First-principles data

## HfZrO4 (space group Cmmm), W on Zr's site
r2SCAN results
remark: this charge state isn't settled
d_min(W–O), q = -2: 2.07 Å
magnitude of the W displacement from its lattice site for defect charge -2: 0.18 Å